DFT results

Hf₂Ir₆B [P4/mmm] was studied in r2SCAN, where its density equals 19.32 g cm⁻³, its energy relative to the most stable decomposition products equals 53 meV atom⁻¹, its cohesive energy Ec equals 7.72 eV/atom and its Fermi-level density of states equals 0.41 per eV per atom.

Within r2SCAN+U, Li₂SnO₃ [C2/m] is found to have a density of 5.03 g cm⁻³. Experimentally, Li2SnO3 (β, C2/c) has a density of 4.98 g/cm³ (single crystal, X-ray density, X-ray diffraction).

ScCoH₆ [C2/m] was studied in r2SCAN, where its density equals 3.50 g cm⁻³, its energy relative to the most stable decomposition products equals 35 meV atom⁻¹ and its cohesive energy Ec equals 3.11 eV/atom.

Within r2SCAN+U, CsMo₃O₉ [C2/m] is found to have a density of 4.63 g cm⁻³ and an energy relative to the most stable decomposition products of 17 meV atom⁻¹.

LiZr₃S₆ [R-3] was studied in r2SCAN+rVV10, where its density equals 3.71 g cm⁻³, its energy relative to the most stable decomposition products equals 5 meV atom⁻¹, its cohesive energy Ec equals 5.61 eV/atom and its Fermi-level density of states equals 0.34 per eV per atom.

Within r2SCAN, YPb [Cmcm] is found to have a density of 8.47 g cm⁻³, an energy relative to the most stable decomposition products of 22 meV atom⁻¹, a cohesive energy Ec of 4.15 eV/atom and a Fermi-level density of states of 0.51 per eV per atom.

Within r2SCAN+rVV10, Mn2CrTi2N5 [R3m] is found to have a density of 5.32 g cm⁻³, an energy relative to the most stable decomposition products of 56 meV atom⁻¹ and a cohesive energy Ec of 5.65 eV/atom.

Within r2SCAN+rVV10, NaAlP₈ [C2] is found to have a density of 2.57 g cm⁻³, an energy relative to the most stable decomposition products of 166 meV atom⁻¹ and a cohesive energy Ec of 3.46 eV/atom.

Within r2SCAN, Te₃O₈ [C2] is found to have a density of 5.80 g cm⁻³, an energy relative to the most stable decomposition products of 16 meV atom⁻¹ and a cohesive energy Ec of 3.65 eV/atom.

Within r2SCAN, CrB [Cmcm] is found to have a density of 6.32 g cm⁻³, a cohesive energy Ec of 5.25 eV/atom and a Fermi-level density of states of 0.609 per eV per atom. Measurements on it find a density of 6.11 g/cm³ (orthorhombic (ξ), X-ray density).

LuNbOs₂ [Fm-3m] (ISPIN = 1) was studied in r2SCAN, where its density equals 15.88 g cm⁻³, its cohesive energy Ec equals 7.10 eV/atom and its Fermi-level density of states equals 0.13 per eV per atom.

Within r2SCAN, Li3Sc(BO3)2 [P21/c] is found to have a density of 2.65 g cm⁻³, an energy relative to the most stable decomposition products of -5 meV atom⁻¹ and a cohesive energy Ec of 5.98 eV/atom.

Within PBE, orthorhombic YNiO₃ is found to have a density of 6.03 g cm⁻³, an energy relative to the most stable decomposition products of 4 meV atom⁻¹ and a cohesive energy Ec of 5.85 eV/atom.

Within r2SCAN, Co2NiRh [I-4] is found to have a density of 9.94 g cm⁻³, a cohesive energy Ec of 4.86 eV/atom and a Fermi-level density of states of 0.919 per eV per atom.

Within r2SCAN, Ca2ScNbO6 [P21/c] is found to have a density of 4.28 g cm⁻³, an energy relative to the most stable decomposition products of -25 meV atom⁻¹ and a cohesive energy Ec of 6.59 eV/atom.

MnFe₄Ir₈ [Cm] was studied in r2SCAN, where its density equals 17.10 g cm⁻³, its energy relative to the most stable decomposition products equals 83 meV atom⁻¹, its cohesive energy Ec equals 6.19 eV/atom and its Fermi-level density of states equals 0.75 per eV per atom.